Computed values

Q: What does r2SCAN+rVV10 give for the Mo monomer on Cu(100) with a quarter of the first-layer atoms replaced by Ir (remark: functionals disagree on its spin; the added element's arrangement is assumed)?
A: The minimum adatom–Cu distance at the TS of the lowest-barrier hop is 2.34 angstrom, the adatom z coordinate at the saddle point of the easiest hop, with the clean surface's topmost atom at z = 0 is 1.57 angstrom, the Bader charge at the transition state for the most favourable hop is 0.60 e and the magnitude of the Hirshfeld atomic spin population N↑ − N↓ of the adatom at the easiest hop's saddle point is 2.90 μ_B.